Computed values

According to r2SCAN+rVV10, layered hexagonal GaN doped with 16.7 cat% In, held flat (lattice-matched in plane to wurtzite (0001), biaxially strained by 0%, one SQS supercell (Ga₄₀In₈N₄₈)) (remark: not checked against measurements) has a lattice constant a of 3.236 Å and a lattice constant c of 5.177 Å.